Calculated properties

At the r²SCAN level, interstitial H in amorphous Ga-Zn oxide (Ga:Zn = 1:5) (150-atom sample no. 5) (remark: a learned potential made the glass; not checked against measurements; the RPA puts such levels lower in energy) shows a position of the (+1/-1) defect level below the bottom of the conduction band (energetically most favourable site for each charge, hydride centres only at -1) of -0.87 eV. At the optB88-vdW//rev-vdW-DF2 level, CH₂CHOH* → CH₂COH* + H* on Ir(111) (remark: the same calculation in rev-vdW-DF2 missed its lab check) shows an activation energy from the adsorbed reactant of 0.41 eV and a TS energy vs. gas-phase reactant of -1.05 eV. According to r²SCAN, a F-for-C substitution (F_C) in 4H-SiC (lowest-energy structure taken separately for each charge) (remark: not checked against measurements) has a min eig(Pij), elastic dipole tensor, q = +1, EF − E_VBM = 0 (positive for expansion) of -3.4 eV, an intermediate principal value of the elastic dipole tensor (positive = expansive) for charge state +1, Fermi level at the VBM of 5.8 eV and a most positive principal value of the elastic dipole tensor for charge state +1, Fermi level pinned at the VBM (positive for an expansive defect) of 18.1 eV. At the TASK on r²SCAN geometries level, rhombohedral InGaZnO₄ (R3m) with Lu substituting for 25% of the In (3.1×10²¹ dopants per cm³) (non-SOC calculation, crystal with distinct Ga and Zn layers, ordered array of charge-neutral dopants, undoped lattice constants from r2SCAN) (remark: not checked against measurements) shows a number of free charge carriers in the host bands per impurity atom of 0.00. According to r²SCAN+rVV10, the reaction MoCl5 → MoCl4* + Cl* at a full inhibitor layer of butanethiol (bound by BuSH → C4H9S* + ½ H2; 5.7 per nm²) on bare Ru(0001) (1.57 nm² cell) (remark: not checked against measurements; the inhibitors move aside, over an unknown barrier) has a reaction energy from the separated reactants to the adsorbed products of -1.82 eV. According to RPBE//rev-vdW-DF2, the reaction Al(C₂H₅)₃I* → Al(C₂H₅)₂I* + C₂H₅* on Al-terminated γ-TiAl(110) has an activation energy from the adsorbed reactant of 0.48 eV. According to PBEsol ΔSCF on r²SCAN+rVV10 geometries, an O atom (bonded to 2 Si of the surface) of reacted MoO2Cl2 (split into Cl2HMoO (with H from the slab, on Ge) and O (on Si)) on hydrogen-passivated Si₀.₅Ge₀.₅(100)-2×1 surface (one H on each dimer atom) (surface coverage 0.82 nm⁻²) (remark: its lab check passed, but had no case like this; one random arrangement of the alloy; other products may be lower) has an O 1s binding energy (referenced to the vacuum level of the adsorbate-free surface, calibrated to one measured line) of 535.78 eV. According to LAK on r²SCAN geometries, a Zn atom (bonded to 4 O; to 5 O without the defect; 2.28 Å from the defect) at an O vacancy (charge 0; the missing O was bonded to 3 In and 2 Zn; nearest metals In at 1.5 Å, Zn at 2.2 Å, Zn at 2.3 Å, In at 2.6 Å and In at 2.6 Å) in amorphous In-Zn oxide (In:Zn = 1:5) (remark: such values missed their lab check; a learned potential made the glass) has a ⁶⁷Zn quadrupole coupling constant (C_Q) of 13.4 MHz. At the rev-vdW-DF2 level, CHOH* → COH* + H* on Mo(321) (remark: not checked against measurements) shows a reaction energy with each species adsorbed separately of -0.74 eV. According to rev-vdW-DF2, CH₃C(C)C(CH₂)CH₂* dissociation to CH₂CCH₂* + CH₃CC* on RuAl(100)-Al (remark: this method missed its lab check) has an activation energy from the adsorbed reactant of 1.67 eV. According to r²SCAN+rVV10, HCl adsorbate on the (110) face of fluorinated rutile TiO₂, 5.2 terminal F/nm² and 5.2 bridging F/nm² (intact molecule, surface coverage 0.87 nm^-2) (remark: the surface is metastable, as it has a lower form) has a shortest H···F hydrogen-bond distance (adsorbate Cl-H donor) of 2.10 Å and a maximum change in Cl–H bond length upon adsorption of 0.006 Å. At the ωB97M-V//ωB97X-D3(BJ) level, the gas-phase ion-pair formation e⁻ + Me2NNH2 → CH3N(CH2)NH2⁺ + H⁻ + e⁻ (parent molecule: 1,1-dimethylhydrazine) (remark: not checked against measurements) shows an Eth (thermochemical, 0 K) of 8.74 eV. According to r²SCAN+rVV10, the band of the up-and-down vibration of H bonded to three Co (mixed with the in-plane vibration of H bonded to three Co; 16 modes per cell) on Co(0001), with a full layer of H in fcc hollows (cell covering 0.8 square nanometres) (remark: such values missed their lab check in r2SCAN+rVV10) has a lowest harmonic frequency in the band of 1112 1/cm and a maximum harmonic wavenumber among the band's modes of 1187 1/cm. According to rev-vdW-DF2, CH₂N_ad → CH₂_ad + N_ad on TaN(101̄1) (ε phase, N termination) (remark: this method missed its lab check) has an activation energy from the adsorbed reactant of 1.61 eV. At the transition-state theory on HSE06-D3(BJ)//r²SCAN+rVV10 level, the reaction N-H* + Ru(PhEt)(Et-chd) → N-Ru(PhEt)(Et-chd·H)* (Ru(PhEt)(Et-chd) = (1-ethyl-1,4-cyclohexadiene)(ethylbenzene)ruthenium) on amorphous Si₃N₄ surface with 4.3 NH₂ nm⁻² and 4.3 NH nm⁻² (lateral cell area 1.16 nm², under 10 Pa of gas) (remark: r2SCAN+rVV10 missed its lab check on sticking probabilities; a lower path may exist; crowded by its periodic images; its edge-sharing tetrahedra may be unusually reactive; one patch of a glass that a learned potential made; the slab has a lower form; with estimated vibrations) shows a decadic logarithm of the rate coefficient in s⁻¹ for reaction out of the adsorbed state at 250 °C of -6.8. According to a collision-limit estimate on r²SCAN-D4//PBE0-D3(BJ), the gas-phase reaction GaH2(OSiMe3) → GaH2 + OSiMe3 (remark: not checked against measurements) has a log10(k∞,max/s⁻¹) at 200 °C of -30.4, a log10(k∞,max/s⁻¹) at 300 °C of -21.9 and a log10(k∞,max/s⁻¹) at 400 °C of -15.9. According to r²SCAN + T-matrix and Boltzmann transport, a Zr-for-B substitution (Zr_B) in cubic BAs (off-centre Zr configuration, q = +1, n_def = 1 × 10^20 cm^-3, phonon–electron scattering omitted) (remark: this method missed its lab check on dopants that give free carriers) has a kL (T = 300 K, boundary scattering length 20 nm) of 15.1 W m-1 K-1, a kL (T = 300 K, boundary scattering length 100 nm) of 31.5 W m-1 K-1 and a kL (T = 300 K, boundary scattering length 1000 nm) of 50.9 W m-1 K-1. According to harmonic transition-state theory on RPBE//rev-vdW-DF2, the reaction TiBr4* + Si* → TiBr3* + SiBr* on Si-terminated C49-TiSi2(021) (axes a < c < b) (remark: the surface itself rearranges; the path may rise further; only an estimate, as no saddle converged) has a base-10 logarithm of the per-site reverse rate constant in s⁻¹ at 300 °C and unit coverages of 6.0. According to GGA-PBEsol, the band of the symmetric C-H stretch of CH2 bonded to two C (mixed with the symmetric C-H stretch of CH2 bonded to C and Si; one mode per cell) at the reacting site after the step Si-H* + Si(nPr)(OMe)3 → Si-Si(nPr)(OMe)2* + MeOH on H/Si(100)-(2×1) at 1 ML coverage (one H on each dimerized Si) (cell covering 1.2 square nanometres) (remark: not checked against measurements; the product may have lower forms) has an integrated IR absorption intensity per cell, polarised along the surface normal of 12 km/mol. At the PBEsol (partly with r²SCAN force constants) + T-matrix and Boltzmann transport level, a Zn-for-In substitution (Zn_In) in wurtzite InN (net charge -1 per defect, number density 1 x 10^20/cm^3, scattering by free charge carriers excluded) (remark: the same calculation in r2SCAN missed its lab check on dopants that give free carriers; the defect's scattering is probably a little low; the host's gap nearly or wholly closes in this functional) shows an average defect scattering rate of 0.5 THz phonons from the force-constant difference alone of 0.0022 ns⁻¹, an average defect scattering rate of 1 THz phonons from the force-constant difference alone of 0.048 ns⁻¹, an average defect scattering rate of 1.5 THz phonons from the force-constant difference alone of 0.30 ns⁻¹, an average defect scattering rate of 2 THz phonons from the force-constant difference alone of 1.2 ns⁻¹, an average defect scattering rate of 3 THz phonons from the force-constant difference alone of 11 ns⁻¹ and an average defect scattering rate of 4 THz phonons from the force-constant difference alone of 18 ns⁻¹. At the ωB97M-V//ωB97X-D3(BJ) level, the gas-phase dissociation Cu(O2CH)⁻ (rearranged) → Cu⁻ + O2CH (remark: not checked against measurements) shows an energy of dissociation at 0 K of 3.73 eV. At the r²SCAN level, a Ga atom (bonded to 5 O; 3.75 Å from the defect) at interstitial H (charge -1; as H on metal; nearest metals Ga at 1.6 Å, In at 2.1 Å, In at 2.7 Å, Zn at 3.3 Å and In at 3.4 Å) in amorphous InGaZnO₄ (a-InGaZnO₄) (remark: such values missed their lab check; a learned potential made the glass; usually not the lowest form at this charge) shows a C_Q(⁷¹Ga) of 31.6 MHz and a quadrupolar asymmetry of 0.34. According to ωB97X-D3(BJ), the gas-phase abstraction RhCl3 + SiCl3 → RhCl2 + SiCl4 has a Hirshfeld partial charge on the Rh atom of the first product of 0.49 e, a r(Si–Cl) for the bond formed in the second product of 2.02 Å, a Si-Cl Mayer BO (bond formed, product 2) of 1.25 and a q_Hirshfeld(Si) in product 2 of 0.34 e. At the r²SCAN+rVV10 level, the etch step *NbF3 + *F → NbF4(g) (the Nb is an adatom, and takes F from the terrace) on Nb(110) with 0.8 F per nm² on its terrace (1.23 nm² cell) shows a transition-state Bader charge of the reacting F atom of -0.80 e.